Simulation summary

r2SCAN+rVV10 predicts that a free-standing (111) film of 5 cation layers cut from monoclinic (P21/c) Hf0.5Zr0.5O2 (Hf and Zr in alternate planes, with 3 H2O taken up on each face per 49 Å² cell) (remark: the same calculation in HSE06 missed its lab check; sensitive to the arrangement of H; the k-mesh can miss a band edge) has an ionisation energy (from the bulk band edge, face with the higher vacuum level) of 6.73 eV and an ionisation energy (from the bulk band edge, face with the lower vacuum level) of 6.68 eV.
r2SCAN+rVV10 predicts that a free-standing (110) film of 8 cation layers cut from monoclinic (P21/c) ZrO2 (with 1 HF taken up on each face per 39 Å² cell) (remark: the same calculation in HSE06 missed its lab check; sensitive to the arrangement of H; the k-mesh can miss a band edge) has an ionisation energy (from the bulk band edge, mean of both faces) of 7.65 eV.
HSE06 on r2SCAN+rVV10 geometries gives a free-standing (100) film of 6 cation layers cut from monoclinic (P21/c) HfO2 (with 2 × (O added as a peroxide) on each face per 27 Å² cell) (remark: this method missed its lab check; the k-mesh can miss a band edge) an ionisation energy (from the bulk band edge, mean of both faces) of 10.24 eV.